According to r²SCAN, cubic F6MoNa(001) surface (Fm-3m) (thickness t = 4.2 Å) has a surface energy σ of 0.06 J/m^2.